formula; space group; theory; average second-order on-site IFC of Y atoms [N/m]; average second-order on-site IFC of Mg atoms [N/m]; average second-order on-site IFC of Cu atoms [N/m]
YMg2Cu9; P6_3/mmc; r2SCAN meta-GGA; 91; 64; 110